First-principles data

Task: estimate the binary-encounter-Bethe (BEB) theory on G0W0 levels//ωB97X-D3(BJ) result for gaseous SnCl3(NHMe) (name: trichloro(methylamido)tin) (remark: not checked against measurements).
Answer: σ_ion (total, electron impact, 12 eV) 0.227 Å², σ_ion (total, electron impact, 15 eV) 2.43 Å², σ_ion (total, electron impact, 20 eV) 7.01 Å², σ_ion (total, electron impact, 30 eV) 13.2 Å², σ_ion (total, electron impact, 50 eV) 18.1 Å² and σ_ion (total, electron impact, 70 eV) 18.9 Å²

Task: estimate the binary-encounter-Bethe (BEB) theory on Hartree-Fock orbitals with an ωB97M-V threshold result for gaseous HfCl3(OMe) (name: trichloro(methoxo)hafnium) (remark: not checked against measurements).
Answer: σ_ion (total, electron impact, 12 eV) 0.133 Å² and σ_ion (total, electron impact, 15 eV) 1.64 Å²

Task: estimate the binary-encounter-Bethe (BEB) theory on G0W0 levels//ωB97X-D3(BJ) result for gaseous GaBr2I (name: dibromoiodogallium) (remark: not checked against measurements).
Answer: σ_ion (total, electron impact, 12 eV) 0.936 Å², σ_ion (total, electron impact, 15 eV) 3.93 Å², σ_ion (total, electron impact, 20 eV) 8.16 Å², σ_ion (total, electron impact, 30 eV) 13.0 Å², σ_ion (total, electron impact, 50 eV) 16.0 Å² and σ_ion (total, electron impact, 70 eV) 16.1 Å²

Task: estimate the binary-encounter-Bethe (BEB) theory on G0W0 levels//ωB97X-D3(BJ) result for gaseous GaCl3(CO) (name: carbonyltrichlorogallium) (remark: not checked against measurements).
Answer: σ_ion (total, electron impact, 12 eV) 0.0295 Å², σ_ion (total, electron impact, 15 eV) 1.88 Å², σ_ion (total, electron impact, 20 eV) 5.32 Å², σ_ion (total, electron impact, 30 eV) 10.2 Å², σ_ion (total, electron impact, 50 eV) 14.1 Å² and σ_ion (total, electron impact, 70 eV) 15.0 Å²

Task: estimate the binary-encounter-Bethe (BEB) theory on G0W0 levels//ωB97X-D3(BJ) result for gaseous AsO2H (name: hydridodioxoarsenic) (remark: not checked against measurements).
Answer: σ_ion (total, electron impact, 12 eV) 0.000814 Å², σ_ion (total, electron impact, 15 eV) 0.578 Å², σ_ion (total, electron impact, 20 eV) 1.98 Å², σ_ion (total, electron impact, 30 eV) 4.10 Å², σ_ion (total, electron impact, 50 eV) 6.08 Å² and σ_ion (total, electron impact, 70 eV) 6.66 Å²

Task: estimate the binary-encounter-Bethe (BEB) theory on G0W0 levels//ωB97X-D3(BJ) result for gaseous ZnCl2(OMe2) (name: dichloro(dimethyl ether)zinc) (remark: not checked against measurements).
Answer: σ_ion (total, electron impact, 12 eV) 0.359 Å², σ_ion (total, electron impact, 15 eV) 2.24 Å², σ_ion (total, electron impact, 20 eV) 5.69 Å², σ_ion (total, electron impact, 30 eV) 10.8 Å², σ_ion (total, electron impact, 50 eV) 15.3 Å² and σ_ion (total, electron impact, 70 eV) 16.5 Å²

Q: What does binary-encounter-Bethe (BEB) theory on G0W0 levels//ωB97X-D3(BJ) give for gaseous GeHMe3 (name: trimethylgermane) (remark: not checked against measurements)?
A: The σ_ion (total, electron impact, 12 eV) is 0.427 Å², the σ_ion (total, electron impact, 15 eV) is 1.87 Å², the σ_ion (total, electron impact, 20 eV) is 5.31 Å², the σ_ion (total, electron impact, 30 eV) is 9.99 Å², the σ_ion (total, electron impact, 50 eV) is 13.4 Å² and the σ_ion (total, electron impact, 70 eV) is 13.8 Å².

Q: What does binary-encounter-Bethe (BEB) theory on G0W0 levels//ωB97X-D3(BJ) give for gaseous ZnMe(O2CH) (name: (formato)(methyl)zinc) (remark: not checked against measurements)?
A: The σ_ion (total, electron impact, 12 eV) is 0.202 Å², the σ_ion (total, electron impact, 15 eV) is 1.06 Å², the σ_ion (total, electron impact, 20 eV) is 3.07 Å², the σ_ion (total, electron impact, 30 eV) is 6.35 Å², the σ_ion (total, electron impact, 50 eV) is 9.51 Å² and the σ_ion (total, electron impact, 70 eV) is 10.6 Å².

Task: estimate the binary-encounter-Bethe (BEB) theory on G0W0 levels//ωB97X-D3(BJ) result for gaseous SiF3(dmp) (name: (3-dimethylaminopropyl)trifluorosilane) (remark: not checked against measurements).
Answer: σ_ion (total, electron impact, 12 eV) 0.186 Å², σ_ion (total, electron impact, 15 eV) 1.31 Å², σ_ion (total, electron impact, 20 eV) 5.37 Å², σ_ion (total, electron impact, 30 eV) 12.5 Å², σ_ion (total, electron impact, 50 eV) 19.1 Å² and σ_ion (total, electron impact, 70 eV) 21.2 Å²

Task: estimate the binary-encounter-Bethe (BEB) theory on G0W0 levels//ωB97X-D3(BJ) result for gaseous MoO2Cl2(AsH3) (name: (arsine)dichlorodioxomolybdenum) (remark: not checked against measurements).
Answer: σ_ion (total, electron impact, 12 eV) 0.270 Å², σ_ion (total, electron impact, 15 eV) 2.25 Å², σ_ion (total, electron impact, 20 eV) 6.80 Å², σ_ion (total, electron impact, 30 eV) 12.9 Å², σ_ion (total, electron impact, 50 eV) 17.8 Å² and σ_ion (total, electron impact, 70 eV) 18.9 Å²

Task: estimate the binary-encounter-Bethe (BEB) theory on G0W0 levels//ωB97X-D3(BJ) result for gaseous AsH2(NH2) (name: aminoarsine) (remark: not checked against measurements).
Answer: σ_ion (total, electron impact, 12 eV) 0.572 Å², σ_ion (total, electron impact, 15 eV) 1.63 Å², σ_ion (total, electron impact, 20 eV) 3.43 Å², σ_ion (total, electron impact, 30 eV) 5.86 Å², σ_ion (total, electron impact, 50 eV) 7.56 Å² and σ_ion (total, electron impact, 70 eV) 7.74 Å²

Q: What does binary-encounter-Bethe (BEB) theory on G0W0 levels//ωB97X-D3(BJ) give for gaseous AlMeCl2 (name: dichloro(methyl)aluminium) (remark: not checked against measurements)?
A: The σ_ion (total, electron impact, 12 eV) is 0.0667 Å², the σ_ion (total, electron impact, 15 eV) is 1.55 Å², the σ_ion (total, electron impact, 20 eV) is 4.85 Å², the σ_ion (total, electron impact, 30 eV) is 9.09 Å², the σ_ion (total, electron impact, 50 eV) is 12.2 Å² and the σ_ion (total, electron impact, 70 eV) is 12.7 Å².

Task: estimate the binary-encounter-Bethe (BEB) theory on G0W0 levels//ωB97X-D3(BJ) result for gaseous BCl2I (name: dichloroiodoborane) (remark: not checked against measurements).
Answer: σ_ion (total, electron impact, 12 eV) 0.626 Å², σ_ion (total, electron impact, 15 eV) 2.55 Å², σ_ion (total, electron impact, 20 eV) 5.99 Å², σ_ion (total, electron impact, 30 eV) 10.3 Å², σ_ion (total, electron impact, 50 eV) 13.3 Å² and σ_ion (total, electron impact, 70 eV) 13.6 Å²

Task: estimate the binary-encounter-Bethe (BEB) theory on Hartree-Fock orbitals with an ωB97M-V threshold result for gaseous WCl5(OEt) (name: pentachloro(ethoxo)tungsten) (remark: not checked against measurements).
Answer: σ_ion (total, electron impact, 12 eV) 0.341 Å² and σ_ion (total, electron impact, 15 eV) 2.46 Å²

Task: estimate the binary-encounter-Bethe (BEB) theory on G0W0 levels//ωB97X-D3(BJ) result for gaseous CoCl2(OH) (name: dichloro(hydroxo)cobalt) (remark: not checked against measurements).
Answer: σ_ion (total, electron impact, 12 eV) 0.0471 Å², σ_ion (total, electron impact, 15 eV) 1.34 Å², σ_ion (total, electron impact, 20 eV) 3.80 Å², σ_ion (total, electron impact, 30 eV) 7.28 Å², σ_ion (total, electron impact, 50 eV) 10.5 Å² and σ_ion (total, electron impact, 70 eV) 11.4 Å²

Q: What does binary-encounter-Bethe (BEB) theory on G0W0 levels//ωB97X-D3(BJ) give for gaseous Y(vinyl)Cl2 (name: dichloro(vinyl)yttrium) (remark: not checked against measurements)?
A: The σ_ion (total, electron impact, 12 eV) is 0.559 Å², the σ_ion (total, electron impact, 15 eV) is 3.19 Å², the σ_ion (total, electron impact, 20 eV) is 7.15 Å², the σ_ion (total, electron impact, 30 eV) is 12.2 Å², the σ_ion (total, electron impact, 50 eV) is 16.0 Å² and the σ_ion (total, electron impact, 70 eV) is 16.6 Å².

Q: What does binary-encounter-Bethe (BEB) theory on G0W0 levels//ωB97X-D3(BJ) give for gaseous GeMe3(NCO) (name: (isocyanato)trimethylgermane) (remark: not checked against measurements)?
A: The σ_ion (total, electron impact, 12 eV) is 0.366 Å², the σ_ion (total, electron impact, 15 eV) is 1.68 Å², the σ_ion (total, electron impact, 20 eV) is 5.62 Å², the σ_ion (total, electron impact, 30 eV) is 11.4 Å², the σ_ion (total, electron impact, 50 eV) is 16.2 Å² and the σ_ion (total, electron impact, 70 eV) is 17.3 Å².

Q: What does binary-encounter-Bethe (BEB) theory on G0W0 levels//ωB97X-D3(BJ) give for gaseous MeOH (name: methanol) (remark: not checked against measurements)?
A: The σ_ion (total, electron impact, 12 eV) is 0.0574 Å², the σ_ion (total, electron impact, 15 eV) is 0.387 Å², the σ_ion (total, electron impact, 20 eV) is 1.38 Å², the σ_ion (total, electron impact, 30 eV) is 3.05 Å², the σ_ion (total, electron impact, 50 eV) is 4.62 Å² and the σ_ion (total, electron impact, 70 eV) is 5.08 Å².

Task: estimate the binary-encounter-Bethe (BEB) theory on G0W0 levels//ωB97X-D3(BJ) result for gaseous NbCl5(OMe2) (name: pentachloro(dimethyl ether)niobium) (remark: not checked against measurements).
Answer: σ_ion (total, electron impact, 12 eV) 0.656 Å², σ_ion (total, electron impact, 15 eV) 4.32 Å², σ_ion (total, electron impact, 20 eV) 11.4 Å², σ_ion (total, electron impact, 30 eV) 21.0 Å², σ_ion (total, electron impact, 50 eV) 28.5 Å² and σ_ion (total, electron impact, 70 eV) 29.9 Å²

Q: What does binary-encounter-Bethe (BEB) theory on G0W0 levels//ωB97X-D3(BJ) give for gaseous AlH3(C2H4) (name: (ethylene)trihydridoaluminium) (remark: not checked against measurements)?
A: The σ_ion (total, electron impact, 12 eV) is 0.459 Å², the σ_ion (total, electron impact, 15 eV) is 1.84 Å², the σ_ion (total, electron impact, 20 eV) is 4.37 Å², the σ_ion (total, electron impact, 30 eV) is 7.66 Å², the σ_ion (total, electron impact, 50 eV) is 9.82 Å² and the σ_ion (total, electron impact, 70 eV) is 9.98 Å².

Q: What does binary-encounter-Bethe (BEB) theory on G0W0 levels//ωB97X-D3(BJ) give for gaseous P(CF3)3 (name: tris(trifluoromethyl)phosphine) (remark: not checked against measurements)?
A: The σ_ion (total, electron impact, 12 eV) is 0.0152 Å², the σ_ion (total, electron impact, 15 eV) is 0.379 Å², the σ_ion (total, electron impact, 20 eV) is 2.18 Å², the σ_ion (total, electron impact, 30 eV) is 7.31 Å², the σ_ion (total, electron impact, 50 eV) is 13.3 Å² and the σ_ion (total, electron impact, 70 eV) is 15.9 Å².

Task: estimate the binary-encounter-Bethe (BEB) theory on G0W0 levels//ωB97X-D3(BJ) result for gaseous BMe3(PH3) (name: trimethyl(phosphine)boron) (remark: not checked against measurements).
Answer: σ_ion (total, electron impact, 12 eV) 0.709 Å², σ_ion (total, electron impact, 15 eV) 2.62 Å², σ_ion (total, electron impact, 20 eV) 6.95 Å², σ_ion (total, electron impact, 30 eV) 12.8 Å², σ_ion (total, electron impact, 50 eV) 17.0 Å² and σ_ion (total, electron impact, 70 eV) 17.6 Å²

Task: estimate the binary-encounter-Bethe (BEB) theory on G0W0 levels//ωB97X-D3(BJ) result for gaseous RhF2(NH2) (name: amidodifluororhodium) (remark: not checked against measurements; a ground state's spin is unsure).
Answer: σ_ion (total, electron impact, 12 eV) 0.267 Å², σ_ion (total, electron impact, 15 eV) 1.15 Å², σ_ion (total, electron impact, 20 eV) 3.29 Å², σ_ion (total, electron impact, 30 eV) 6.50 Å², σ_ion (total, electron impact, 50 eV) 9.55 Å² and σ_ion (total, electron impact, 70 eV) 10.6 Å²

Task: estimate the binary-encounter-Bethe (BEB) theory on Hartree-Fock orbitals with an ωB97M-V threshold result for gaseous NEtMe (name: ethylmethylaminyl radical) (remark: not checked against measurements).
Answer: σ_ion (total, electron impact, 12 eV) 0.258 Å²